{"compound": "Lu₃YBa₄O₁₀", "space_group": "C2", "method": "HSE06", "average distance from Lu to its 4 nearest neighbors [Å]": 2.134, "average distance from Y to its 4 nearest neighbors [Å]": 2.240}